Computed values

Task: estimate the r²SCAN result for monoclinic B2BaC5 (#6).
Answer: ρ 3.39 g/cc, E_compound − E_competing phases 16 meV/atom, cohesive energy of the solid 6.82 eV per atom and density of states at the Fermi level 0.02 per eV per atom

Q: What does r²SCAN give for monoclinic B3BiCa4O10 (#8)?
A: The ρ is 4.06 g/cc, the E_compound − E_competing phases is 12 meV/atom and the cohesive energy of the solid is 6.06 eV per atom.

Q: What does r2SCAN+rVV10 give for Li2PdS2 (Immm)?
A: The ρ is 3.39 g/cc, the E_compound − E_competing phases is 115 meV/atom and the cohesive energy of the solid is 3.75 eV per atom.

Task: estimate the r²SCAN result for Li2C2 (Immm).
Answer: ρ 1.35 g/cc, E_compound − E_competing phases 11 meV/atom and cohesive energy of the solid 4.67 eV per atom
Experimentally, Li2C2 (Immm) has a density of 1.31 g/cm³ (orthorhombic, X-ray).

Task: estimate the r2SCAN+rVV10 result for tetragonal CsCuF4 (#140).
Answer: ρ 4.06 g/cc, E_compound − E_competing phases 85 meV/atom and cohesive energy of the solid 3.57 eV per atom

Task: estimate the r²SCAN result for orthorhombic CuLuPbSSe2 (#63).
Answer: ρ 7.84 g/cc, E_compound − E_competing phases 12 meV/atom and cohesive energy of the solid 4.37 eV per atom

Q: What does LDA give for rhombohedral tungsten(VI) oxide (#161)?
A: The ρ is 7.29 g/cc.
Experiment gives WO3 (monoclinic, P21/c) a density of 7.2 g/cm³.

Task: estimate the r²SCAN result for trigonal As2Mn3 (#164).
Answer: ρ 5.62 g/cc and cohesive energy of the solid 3.49 eV per atom